{"formula": "magnesium zinc oxide MgZn5O6", "sg": "P3m1, #156", "case": "Mg_Zn (q = 0) defect (site 1 of 5), 36-atom cell, from the pure elements", "xc": "DFT-PBEsol", "formation energy [eV]": -2.45}
{"formula": "AlB2-type tantalum diboride", "sg": "P6/mmm, #191", "case": "N_i (q = 0) defect, under +0.75% of biaxial strain in the (0001) plane, 24-atom cell, B-rich", "xc": "DFT-PBE", "formation energy [eV]": 4.27}